Simulation summary

PBEsol on HSE06 geometries predicts that Si_Y–H_i in cubic Y2O3 [Ia-3] (charge +1, spin 1/2, on the Y site with 6 O at a mean 2.28 Å, about C1 symmetry, nucleus: Y with 6 O at 2.22 to 2.34 Å, 3.57 Å from the atom with the most spin) (remark: this charge is never the stable one; the isotropic part lacks core polarization) has an isotropic part of the ⁸⁹Y hyperfine tensor of -9.92 MHz and an Y-89 axial HFCC b (A∥ = a_iso + 2b) of -0.69 MHz.
r2SCAN on HSE06 geometries predicts that La on Hf's site next to Y on Hf's site in HfSiO4 [I41/amd] (charge 0, spin 1, about C1 symmetry, nucleus: Y with 8 O at 2.19 to 2.60 Å, part of the defect, 5.77 Å from the atom with the most spin) (remark: the defect's images may have set the spin's place; the isotropic part lacks core polarization) has an isotropic part of the ⁸⁹Y hyperfine tensor of 2.38 MHz and an Y-89 axial HFCC b (A∥ = a_iso + 2b) of -0.98 MHz.
DD-PBE0 on HSE06 geometries gives Hf_Al–Y_Al in α-Al2O3 (charge 0, spin 1/2, about C3 symmetry, nucleus: Y with 6 O at 2.09 to 2.28 Å, part of the defect, 2.82 Å from the atom with the most spin) (remark: hardly checked against measurements for such a metal; the orbital term is left out, and may be large; the isotropic part lacks core polarization) an isotropic part of the ⁸⁹Y hyperfine tensor of -13.3 MHz and an Y-89 axial HFCC b (A∥ = a_iso + 2b) of -1.05 MHz.
r2SCAN on HSE06 geometries gives the point defect Y_Zr in m-ZrO2 (charge +1, spin 1, about C1 symmetry, nucleus: Y with 7 O at 2.17 to 2.37 Å, part of the defect, 2.37 Å from the atom with the most spin) (remark: a lower, rearranged state exists; the isotropic part lacks core polarization) an isotropic part of the ⁸⁹Y hyperfine tensor of 2.70 MHz and an Y-89 axial HFCC b (A∥ = a_iso + 2b) of -0.23 MHz.
DFT-HSE06 predicts that Ta_Hf–Y_Hf in ordered Hf0.5Zr0.5O2 [Pc] (polar orthorhombic phase, Hf and Zr in alternate (001) planes, charge +1, spin 1/2, about C1 symmetry, nucleus: Y with 7 O at 2.15 to 2.42 Å, part of the defect, 4.64 Å from the atom with the most spin) (remark: a lower, rearranged state exists; the isotropic part lacks core polarization) has an isotropic part of the ⁸⁹Y hyperfine tensor of -2.94 MHz and an Y-89 axial HFCC b (A∥ = a_iso + 2b) of -1.64 MHz.
DFT-HSE06 predicts that the point defect Y_Sn in rutile SnO2 [P4_2/mnm] (charge +1, spin 1, about C2v symmetry, nucleus: Y with 6 O at 2.12 to 2.40 Å, part of the defect, 2.4 Å from the atom with the most spin) (remark: the isotropic part lacks core polarization) has an isotropic part of the ⁸⁹Y hyperfine tensor of 4.38 MHz and an Y-89 axial HFCC b (A∥ = a_iso + 2b) of -0.02 MHz.
r2SCAN on HSE06 geometries predicts that N_O–Y_Ti in anatase (TiO2) (charge -1, spin 1/2, about C2v symmetry, nucleus: Y with 5 O at 2.12 to 2.24 Å and 1 N at 2.34 Å, part of the defect, 2.34 Å from the atom with the most spin) (remark: this charge is never the stable one; the isotropic part lacks core polarization) has an isotropic part of the ⁸⁹Y hyperfine tensor of 3.43 MHz and an Y-89 axial HFCC b (A∥ = a_iso + 2b) of -0.76 MHz.
DD-PBE0 on HSE06 geometries gives Y on C's site in C [Fd-3m] (charge +2, spin 3/2, about C3v symmetry, nucleus: Y with 12 C at 2.00 to 2.61 Å, part of the defect, 2.0 Å from the atom with the most spin) (remark: hardly checked against measurements for such a metal; the ground state is unsure; the orbital term is left out, and may be large; the isotropic part lacks core polarization) an isotropic part of the ⁸⁹Y hyperfine tensor of -193 MHz and an Y-89 axial HFCC b (A∥ = a_iso + 2b) of 4.25 MHz.